First-principles data

Formula  Symmetry  Theory  low-frequency dielectric constant  expt.
Rh$_{11}$VO$_{18}$  P3, No. 143  r²SCAN+U, with HSE06's ε∞  11.4  -
TiS$_2$  P6$_3$/mmc, No. 194  HSE06+D3  12.8  TiS2 (P-3m1): static permittivity = 80.1 (in the basal plane, lattice plus electronic part, without free carriers, infrared reflectivity)
CaAgVO4  Pnma  r2SCAN meta-GGA  11.6  -
Tm2ZrO5  Cmcm  r²SCAN0  10.7  -